Calculated properties

Crystal, Case, Theory, Remark, Mixing enthalpy ΔH_mix with respect to HfS2 and HfTe2 in the same 2D structure [meV/atom]
HfTeS, 2D sheet, r2SCAN, doubtful: the cell and its end members may not have kept one structure, 20.68
ordered HfTe0.25S1.75, 2D sheet, r2SCAN, doubtful: the cell and its end members may not have kept one structure, 4.164